Computed values

Formula  Space group  Method  Result
Cu$_{4}$Ru$_{2}$Ba$_{2}$P$_{5}$  I4/mmm  r2SCAN  ρ 6.18 g/cm3; formation energy ΔE$_{cp}$ relative to the most competing phases 22 meV per atom; cohesive energy per atom 4.48 eV atom⁻¹; N(E$_{F}$) 0.50 per eV per atom
RhScO$_{3}$  Ibca  r2SCAN  ρ 5.72 g/cm3; formation energy ΔE$_{cp}$ relative to the most competing phases 86 meV per atom; cohesive energy per atom 5.89 eV atom⁻¹